First-principles data

r²SCAN+rVV10 gives one H₂O molecule on free-standing graphene with a hexagonal pore made by removing one C6 ring (in its physisorption well) (remark: the molecule can also react with the sheet) a largest sheet-atom displacement of 0.02 Å, a total spin magnetic moment of 0.00 Bohr magnetons, a largest antiparallel atomic moment, magnitude in the PAW sphere of 0.58 Bohr magnetons and a largest on-site moment in the PAW sphere, magnitude of 0.58 Bohr magnetons. r²SCAN+rVV10 predicts that one HF molecule on free-standing monolayer 1H-MoS2 with a vacancy of one Mo and three of its S neighbours (cut from the upper face) (dissociated and chemisorbed) (remark: the defect has reconstructed, with an atom moved to another site; one such state, which may not be the lowest) has a largest sheet-atom displacement of 0.74 Å, a total spin magnetic moment of 0.00 Bohr magnetons, a largest antiparallel atomic moment, magnitude in the PAW sphere of 0.17 Bohr magnetons and a largest on-site moment in the PAW sphere, magnitude of 0.34 Bohr magnetons.